Computed values

[r²SCAN] cubic Bi₃Ga₄Sb (P4̄3m): average volume per atom = 31.2 Å3/atom
[SevenNet-l3i5 (machine-learned potential)] tetragonal Zn₂Mg₃Te₅ (I4̄m2): average volume per atom = 32.6 Å3/atom